Calculated properties

Q: What does r2SCAN give for MgZnO₂ in #65 (biaxially strained by +0.75% in the (001) plane)?
A: The lattice constant a is 7.825 Å, the lattice constant b is 7.839 Å, the lattice constant c is 3.245 Å, the density is 4.061 g/cm³, the mean distance to the nearest neighbour is 1.949 Å and the shortest distance from O to its first shell of neighbours is 1.939 Å.

Task: estimate the r2SCAN result for CuAlO2 in Pna21.
Answer: lowest optical phonon at the zone centre (negative if imaginary) 64.09 cm⁻¹